First-principles data

amorphous HfO2 film surface with an areal OH density of 6.7/nm², reaction O-H* + HfCp2Cl2 → O-Hf(C5H5)Cl2* + CpH (HfCp2Cl2 = dichlorobis(cyclopentadienyl)hafnium) at a full inhibitor layer of bis(dimethylamino)dimethylsilane (bound by SiMe2(NMe2)2 + H* → SiC4H12N* + C2H7N; 1.7 per nm²), less one molecule per cell,, lateral cell area 1.19 nm², under 10 Pa of gas / transition-state theory on ωB97M-V//r²SCAN+rVV10 (remark: not checked against measurements; from a constrained structure, not a true saddle; one patch of a glass that a learned potential made; with estimated vibrations) / base-10 logarithm of the unimolecular rate constant from the adsorbed state in s⁻¹ at 250 °C: -11.1
clean Ru(0001) surface, reaction Ru(acac)2(CO)2 → Ru(acac)(CO)2* + acac* (Ru(acac)2(CO)2 = bis(acetylacetonato)dicarbonylruthenium) at a full inhibitor layer of (dimethylamino)trimethylsilane (bound by SiMe3(NMe2) → SiC5H14N* + ½ H2; 1.9 per nm²), lateral cell area 1.57 nm², under 10 Pa of gas / transition-state theory on optB88-vdW//r²SCAN+rVV10 (remark: not checked against measurements; from a constrained structure, not a true saddle; the inhibitors move aside, over an unknown barrier; with estimated vibrations) / base-10 logarithm of the unimolecular rate constant from the adsorbed state in s⁻¹ at 250 °C: 1.1
H-passivated Si(100)-2×1 with each dimer atom bonded to one H, reaction AcOH → C2H4O2* (in which the surface's Si-Si bond parts; AcOH = acetic acid), lateral cell area 1.18 nm², under 10 Pa of gas / transition-state theory on HSE06-D3(BJ)//r²SCAN+rVV10 (remark: r2SCAN+rVV10 missed its lab check on sticking probabilities; with estimated vibrations) / base-10 logarithm of the unimolecular rate constant from the adsorbed state in s⁻¹ at 250 °C: -3.0
SiOCH model surface of methylated a-SiO2 (2.8 Si-CH3/nm², 1.4 OH/nm²), reaction O-H* + MoO2Br2 → O-MoOBr2(OH)*, lateral cell area 1.45 nm², under 10 Pa of gas / transition-state theory on rev-vdW-DF2//r²SCAN+rVV10 (remark: this method missed its lab check on sticking probabilities; one patch of a glass that a learned potential made; the slab may have a lower form; with estimated vibrations) / base-10 logarithm of the unimolecular rate constant from the adsorbed state in s⁻¹ at 250 °C: 3.5
β-Si3N4(0001) slab carrying 6.0 OH and 6.0 NH surface groups per nm², reaction N-H* + Hf(NMe2)4 → N-Hf(NMe2)3* + HNMe2 (Hf(NMe2)4 = tetrakis(dimethylamido)hafnium) at a full inhibitor layer of (dimethylamino)trimethylsilane (bound by SiMe3(NMe2) + H* → SiC3H9* + C2H7N; 2.0 per nm²), lateral cell area 1.50 nm², under 10 Pa of gas / transition-state theory on optB88-vdW//r²SCAN+rVV10 (remark: not checked against measurements; from a constrained structure, not a true saddle; the slab has a lower form; with estimated vibrations) / base-10 logarithm of the unimolecular rate constant from the adsorbed state in s⁻¹ at 250 °C: -44.7
amorphous Al2O3 with 7.2 OH per nm², reaction O-H* + Mo(cht)(CO)3 → O-Mo(CO)3(cht·H)* (Mo(cht)(CO)3 = tricarbonyl(cycloheptatriene)molybdenum), 1.11 nm² cell, gas at 10 Pa / transition-state theory on HSE06-D3(BJ)//r²SCAN+rVV10 (remark: r2SCAN+rVV10 missed its lab check on sticking probabilities; a lower path may exist; one patch of a glass that a learned potential made; the slab has a lower form; with estimated vibrations) / base-10 logarithm of the unimolecular rate constant from the adsorbed state in s⁻¹ at 250 °C: -0.6
bare Cu(111), reaction [C6H5S]* + Ru(tmm)(CO)3 → [C6H5S]Ru(tmm)(CO)2* + CO (Ru(tmm)(CO)3 = tricarbonyl(trimethylenemethane)ruthenium) at a full inhibitor layer of benzenethiol (bound by PhSH → C6H5S* + ½ H2; 5.4 per nm²), 1.48 nm² cell, gas at 10 Pa / transition-state theory on optB88-vdW//r²SCAN+rVV10 (remark: not checked against measurements; from a constrained structure, not a true saddle; with estimated vibrations) / base-10 logarithm of the unimolecular rate constant from the adsorbed state in s⁻¹ at 250 °C: -80.2
clean W(110) surface, reaction MoF6 → MoF6* (between the inhibitors) at a full inhibitor layer of acetylacetone (enol) (bound by Hacac → C5H7O2* + ½ H2; 2.7 per nm²), lateral cell area 1.48 nm², under 10 Pa of gas / transition-state theory on rev-vdW-DF2//r²SCAN+rVV10 (remark: not checked against measurements; each molecule is taken to wait as the bound ion; from a constrained structure, not a true saddle; the adsorbed precursor is ionized, so this holds only at about one per cell; the inhibitors move aside, over an unknown barrier; the top may be a constrained point on the way into the layer; with estimated vibrations) / base-10 logarithm of the unimolecular rate constant from the adsorbed state in s⁻¹ at 400 °C: 5.3
amorphous Si2N2O with surface coverages of 1.7 nm⁻² for NH2, 3.4 nm⁻² for OH and 3.4 nm⁻² for NH, reaction O-H* + PH2(tBu) → O-PH(tBu)* + H2 (PH2(tBu) = (tert-butyl)phosphine), lateral cell area 1.18 nm², under 10 Pa of gas / transition-state theory on rev-vdW-DF2//r²SCAN+rVV10 (remark: this method missed its lab check on sticking probabilities; its edge-sharing tetrahedra may be unusually reactive; one patch of a glass that a learned potential made; the slab has a lower form; with estimated vibrations) / base-10 logarithm of the unimolecular rate constant from the adsorbed state in s⁻¹ at 250 °C: -10.7
OH-covered Cu2O(100) (5.6 bridging OH per nm²), a model for native Cu oxide, reaction [C4H10O3P]* + Ru(tmm)(CO)3 → [C4H10O3P]Ru(tmm)(CO)2* + CO (Ru(tmm)(CO)3 = tricarbonyl(trimethylenemethane)ruthenium) at a full inhibitor layer of butylphosphonic acid (bound by BuPO3H2 + OH* → PC4H10O3* + H2O; 5.6 per nm²), less one molecule per cell,, lateral cell area 1.43 nm², under 10 Pa of gas / transition-state theory on HSE06-D3(BJ)//r²SCAN+rVV10 (remark: not checked against measurements; from a constrained structure, not a true saddle; other bonds change too; the reference layer relaxed to a lower form; with estimated vibrations) / base-10 logarithm of the unimolecular rate constant from the adsorbed state in s⁻¹ at 250 °C: -34.0